| Formula | Case | Functional | Remark | Result |
|---|---|---|---|---|
| N on O's site with added H near the interface of amorphous Al2O3 on amorphous InGaZn4O7 | 6.4 Å into the amorphous InGaZn4O7 from interface 1 | DFT-HSE06 | one site in one model; includes a wider rearrangement of the stack; this method missed its lab check | transition level above valence band of amorphous InGaZn4O7 (+5/+3) 1.23 eV |
| defect complex of C_O and H near the interface of amorphous HfO2 on amorphous InGaZn4O7 | z = 0.2 Å into amorphous HfO2, with z = 0 at interface 1 | TASK | one site in one model; one charge is only metastable; the passivant doesn't stay bonded at the defect; includes a wider rearrangement of the stack; the same calculation in HSE06 missed its lab check | transition level above valence band of amorphous InGaZn4O7 (+5/+4) 3.67 eV |